Simulation summary

We ran GW (G₀W₀@HSE06) on tetragonal RbMnCl₃ [P4/mbm] (remark: not the ground state) and found that its calculated VBM–CBM gap is 4.79 eV.